Crystal, Space group, Case, Functional, Lattice constant a [angstrom], Cell length c [angstrom], Average bond length at the dopant site (4 nearest neighbors) [angstrom], Relative variation of the volume per atom [%]
Ag1 Ga2 Se4, "P-42m, tetragonal", "Li dopant on an Ag site, 1 in 4", r2SCAN, 5.300, 6.314, 2.547, -0.550